{"formula": "amorphous La0.6Al0.4O1.5 on Ge", "xc": "r2SCAN with hybrid band edges", "remark": "a learned potential made the glass; this method failed its lab check", "CBO (barrier for electrons) [eV]": 3.033, "VBO (barrier for holes) [eV]": 2.317}
{"formula": "orthorhombic Ti3B4 (001) contact on β-ZrMo2O8 (001)", "xc": "r2SCAN+rVV10 with HSE06 band edges", "remark": "this method failed a lab check: a barrier's change between two metals on one substrate", "Schottky barrier to the conduction band [eV]": 0.48, "Schottky barrier to the valence band [eV]": 3.85}
{"formula": "tetragonal Sn (110) contact on cubic ScNiBi (110)", "xc": "r2SCAN+rVV10 with HSE06 band edges", "remark": "this method failed a lab check: a barrier's change between two metals on one substrate", "Schottky barrier to the conduction band [eV]": 0.22, "Schottky barrier to the valence band [eV]": -0.02}
{"formula": "lithium metasilicate-type Li2SiO3 (100) with an Ir (111) overlayer", "xc": "r2SCAN+rVV10 with HSE06 band edges", "Schottky barrier to the conduction band [eV]": 4.38}
{"formula": "cubic ZrN (100) contact on orthorhombic AlTaO4 (010)", "xc": "r2SCAN+rVV10 with HSE06 band edges", "remark": "this method failed a lab check: a barrier's change between two metals on one substrate", "Schottky barrier to the conduction band [eV]": 0.26, "Schottky barrier to the valence band [eV]": 4.72}
{"formula": "antifluorite-type Na2O (111) with a Mg (0001) overlayer", "xc": "r2SCAN+rVV10 with HSE06 band edges", "Schottky barrier to the conduction band [eV]": 2.47}
{"formula": "MoP on top of ZnO (10-10)", "xc": "r2SCAN with HSE06 band edges", "remark": "this method failed its lab check", "Schottky barrier to the conduction band [eV]": -0.15, "Schottky barrier to the valence band [eV]": 2.65}
{"formula": "4H-SiC covered by amorphous BN0.39O0.91", "xc": "r2SCAN with hybrid band edges", "remark": "a learned potential made the glass; this method failed a lab check: barrier for electrons", "CBO (barrier for electrons) [eV]": 3.73}
{"formula": "hexagonal TaB2 (10-12) contact on GaSe (0001) [P63/mmc]", "xc": "r2SCAN+rVV10 with HSE06 band edges", "remark": "this method failed a lab check: a barrier's change between two metals on one substrate", "Schottky barrier to the conduction band [eV]": 1.06, "Schottky barrier to the valence band [eV]": 0.73}
{"formula": "YGe on top of GaAs (110)", "xc": "r2SCAN with HSE06 band edges", "remark": "this method failed its lab check", "Schottky barrier to the conduction band [eV]": 0.27, "Schottky barrier to the valence band [eV]": 0.95}
{"formula": "cubic Co2MnSi (110) contact on cubic CrN (100)", "xc": "r2SCAN+rVV10 with HSE06 band edges", "remark": "this method failed a lab check: a barrier's change between two metals on one substrate", "Schottky barrier to the conduction band [eV]": 0.53, "Schottky barrier to the valence band [eV]": 1.09}
{"formula": "R-3m Bi(01-12) on P42/mnm MnF2(100)", "xc": "r2SCAN+rVV10 with HSE06 band edges", "remark": "this method failed a lab check: a barrier's change between two metals on one substrate", "Schottky barrier to the conduction band [eV]": 1.67, "Schottky barrier to the valence band [eV]": 3.15}
{"formula": "Im-3m Cs(110) on I-42d CuAlSe2(101)", "xc": "r2SCAN+rVV10 with HSE06 band edges", "remark": "this method failed a lab check: a barrier's change between two metals on one substrate", "Schottky barrier to the conduction band [eV]": 0.52, "Schottky barrier to the valence band [eV]": 1.79}
{"formula": "orthorhombic RuB2 (110) contact on tetragonal InGaP2 (112) [zincblende (110)]", "xc": "r2SCAN+rVV10 with HSE06 band edges", "remark": "this method failed a lab check: a barrier's change between two metals on one substrate", "Schottky barrier to the conduction band [eV]": 0.65, "Schottky barrier to the valence band [eV]": 1.13}
{"formula": "CaSi on Si(110), with segregated B", "xc": "r2SCAN with HSE06 band edges", "remark": "this method failed its lab check", "Schottky barrier to the conduction band [eV]": 0.58, "Schottky barrier to the valence band [eV]": 0.54}
{"formula": "ZrCr2 on top of N-terminated diamond (111)", "xc": "r2SCAN with HSE06 band edges", "remark": "this method failed its lab check", "Schottky barrier to the conduction band [eV]": 3.54, "Schottky barrier to the valence band [eV]": 1.76}
{"formula": "Cu2Sb on top of AlGaN2 (0001)", "xc": "r2SCAN with HSE06 band edges", "remark": "this method failed its lab check", "Schottky barrier to the conduction band [eV]": 1.68, "Schottky barrier to the valence band [eV]": 2.50}
{"formula": "monolayer MoTe2 on Mg(10-10)", "xc": "r2SCAN+rVV10 with HSE06 band edges", "remark": "this method failed a lab check: a barrier's change between two contacts, against spectra", "Schottky barrier to the conduction band [eV]": 0.412, "Schottky barrier to the valence band [eV]": 0.964}
{"formula": "ScRe2 on 6H-SiC(0001)", "xc": "r2SCAN with HSE06 band edges", "remark": "this method failed its lab check", "Schottky barrier to the conduction band [eV]": 0.63, "Schottky barrier to the valence band [eV]": 2.28}
{"formula": "GaAs covered by amorphous B0.8Sc0.2O1.5", "xc": "r2SCAN with hybrid band edges", "remark": "a learned potential made the glass; this method failed its lab check", "CBO (barrier for electrons) [eV]": 3.597, "VBO (barrier for holes) [eV]": 3.955}
{"formula": "ilmenite-type ZnTiO3 (0001) with a Pd (111) overlayer", "xc": "r2SCAN+rVV10 with HSE06 band edges", "Schottky barrier to the conduction band [eV]": 2.54}
{"formula": "ScAl3 on top of AlGaAs2 (001)", "xc": "r2SCAN with HSE06 band edges", "remark": "this method failed its lab check", "Schottky barrier to the conduction band [eV]": 0.54, "Schottky barrier to the valence band [eV]": 1.20}
{"formula": "single-layer PdSe2/TaN (100)", "xc": "r2SCAN+rVV10 with HSE06 band edges", "remark": "the sheet didn't stay whole; this method failed a lab check: a barrier's change between two contacts, against spectra", "Schottky barrier to the conduction band [eV]": 0.866, "Schottky barrier to the valence band [eV]": 1.379}
{"formula": "Er3Si5 on 4H-SiC(000-1)", "xc": "r2SCAN with HSE06 band edges", "remark": "this method failed its lab check; 4f levels left out", "Schottky barrier to the conduction band [eV]": 2.05, "Schottky barrier to the valence band [eV]": 1.08}
{"formula": "Ru on top of ZnTe (110)", "xc": "r2SCAN with HSE06 band edges", "remark": "this method failed a lab check: a barrier's change between two contacts on one III–V crystal; this method failed a lab check: a barrier's change between two nitrides or other such compounds on Si or Ge", "Schottky barrier to the conduction band [eV]": 1.33, "Schottky barrier to the valence band [eV]": 0.63}
{"formula": "Fd-3m HfW2(110) on F-43m ScAuSn(110)", "xc": "r2SCAN+rVV10 with HSE06 band edges", "remark": "this method failed a lab check: a barrier's change between two metals on one substrate", "Schottky barrier to the conduction band [eV]": 0.33, "Schottky barrier to the valence band [eV]": -0.17}
{"formula": "ZrAl3 on GaN(000-1)", "xc": "r2SCAN with HSE06 band edges", "remark": "this method failed its lab check", "Schottky barrier to the conduction band [eV]": 0.40, "Schottky barrier to the valence band [eV]": 2.76}
{"formula": "VSi2 on top of Si (111), with interfacial Mo", "xc": "r2SCAN with HSE06 band edges", "remark": "this method failed its lab check", "Schottky barrier to the conduction band [eV]": 0.60, "Schottky barrier to the valence band [eV]": 0.52}
{"formula": "cubic V3Ge (100) contact on orthorhombic Ag2GeS3 (100)", "xc": "r2SCAN+rVV10 with HSE06 band edges", "remark": "this method failed a lab check: a barrier's change between two metals on one substrate", "Schottky barrier to the conduction band [eV]": 1.00, "Schottky barrier to the valence band [eV]": 0.62}
{"formula": "Pd(001) on Sr-ended SrSnO3(010) (orthorhombic perovskite structure)", "xc": "r2SCAN+rVV10 with HSE06 band edges", "Schottky barrier to the conduction band [eV]": 0.90}
{"formula": "hexagonal C (0001) contact on trigonal SrZn2P2 (0001)", "xc": "r2SCAN+rVV10 with HSE06 band edges", "remark": "this method failed a lab check: a barrier's change between two metals on one substrate", "Schottky barrier to the conduction band [eV]": 0.88, "Schottky barrier to the valence band [eV]": 0.57}
{"formula": "P-6m2 ZrTe(10-10) on I-42d ZnSnP2(110)", "xc": "r2SCAN+rVV10 with HSE06 band edges", "remark": "this method failed a lab check: a barrier's change between two metals on one substrate", "Schottky barrier to the conduction band [eV]": 0.76, "Schottky barrier to the valence band [eV]": 0.95}